First-principles data

At the r2SCAN level, TiCrN (P4/nmm) shows a net moment of 0.00 μB per atom.
At the r2SCANh level, Cd2TaN3 (Cmc21) shows a volume of 15.3 Å³ per atom.
According to PET-OMat, harmonic, on a structure that the potential relaxed and DFT didn't, InFeCa (I4/mmm) has a lowest optical phonon at Γ (negative if imaginary) by a learned potential of 7 cm⁻¹, a highest phonon at Γ without the LO shift by a learned potential of 319 cm⁻¹, a lowest phonon among the waves that double the cell (negative if imaginary) by a learned potential of -19 cm⁻¹, a most imaginary phonon (negative, or 0 if there is none) by a learned potential of -19 cm⁻¹ and a top of the phonon spectrum by a learned potential of 319 cm⁻¹.
According to r2SCAN+rVV10, MgSO3·5H2O (P-1) has a volume of 8.4 Å³ per atom.